Calculated properties

At the DFT-r2SCAN level, Cd₄Hg₃S₆Se (R3m) shows a lowest optical phonon at the zone centre (negative if imaginary) of 14.85 cm⁻¹.
According to DFT-PBEsol, LiBaP (P4/nmm) has a formation energy of -1.0 eV/atom.
According to DFT-HSE06, AlGaGe₂O₈Sr (P3) has a computed band gap of 5.3 eV.
According to HISS, AlCaSr₂ (P4mm) has a density of states within about 0.2 eV of the Fermi level of 0.647 states/eV per atom, a shear modulus (Hill average) of 14.00 GPa, a Young's modulus (Hill average) of 33.80 GPa, an elastic constant C11 of 38.63 GPa, an elastic constant C12 of 7.08 GPa and an elastic constant C13 of 13.65 GPa.
At the DFT-PBEsol level, LaPt₂SrZn₂ (P3̄m1) (remark: without LO-TO splitting) shows a highest zone-center phonon of 193 cm-1.
At the PET-OMAD-S (machine-learned potential) level, HfReSi (P-62m) shows a volume of 15 Å³/atom.
According to DFT-r2SCAN, AlAs₂BaO₈ (P3̄m1) (fixed BaAlP₂O₈ cell) (remark: without LO-TO splitting) has a highest zone-center phonon of 1077 cm-1.
At the OFR2 level, RuPb2 (I4/mcm) (at 1.5 GPa) shows a density of states within about 0.2 eV of the Fermi level of 0.838 states/eV per atom.
According to r²SCAN+SOC, HfN₃VZr (P6̄m2) has a density of states within about 0.4 eV of the Fermi level of 0.518 states/eV per atom.
Measurements on B2Mn (P6/mmm) find a band gap of 0 eV (a metal, no gap). According to WC, AlB2-type B₂Mn has a computed band gap of 0.0 eV.
At the DFT-r2SCAN level, ordered CsLiSe₀.₅Te₀.₅ (P4mm) shows a density of 4.167 g/cm³, a mean distance to the nearest neighbour of 3.080 Å, a lattice constant a of 4.867 Å, a lattice constant c of 8.180 Å and a mean distance from the Li site to its 4 nearest neighbours of 2.808 Å.
At the DFT-r2SCAN level, AuVZr (P4/nmm) (at p = 2.5 GPa) shows a volume of 18 Å³/atom.